{"compound": "Nb2IrPt5", "space_group": "I4/mmm", "method": "GGA-PBEsol", "DOS near EF (about ±0.2 eV) [states/eV per atom]": 0.961}
{"compound": "NbTaRuC", "space_group": "P-6m2", "method": "r2SCAN+SOC", "heat of formation [eV atom⁻¹]": -0.46}